Task: estimate the PBEsol (partly with r2SCAN force constants) + T-matrix and Boltzmann transport result for the point defect Y$_{\mathrm{C}}$ in 4H-SiC [P6$_{3}$mc] (polytype 4H, site C(k), defect charge +3, Y off-site after relaxation, similar to interstitial + adjacent vacancy, free-carrier scattering excluded, 1E20 defects/cm3) (remark: the same calculation in r2SCAN missed its lab check on dopants that give free carriers; the defect's scattering is probably a little low; from a small supercell, whose images affect the defect strongly; sensitive to a small gap between the defect's levels).
Answer: mean defect-induced phonon scattering rate at 2 THz 2.2 ns⁻¹, mean defect-induced phonon scattering rate at 3 THz 82 ns⁻¹, mean defect-induced phonon scattering rate at 4 THz 150 ns⁻¹, mean defect-induced phonon scattering rate at 6 THz 170 ns⁻¹, mean defect-induced phonon scattering rate at 8 THz 240 ns⁻¹ and mean defect-induced phonon scattering rate at 12 THz 240 ns⁻¹